DFT results

β-silicon nitride, substitutional Cr impurity at the Si site, charge -2, spin 2, about Cs symmetry, nucleus: N with 2 Si at 1.66 Å and 1 Cr at 1.96 Å, 1.96 Å from the atom with the most spin | PBEsol on HSE06 geometries (remark: the sign means little, as η is near 1) | ¹⁴N quadrupole coupling constant e²qQ/h -1.34 MHz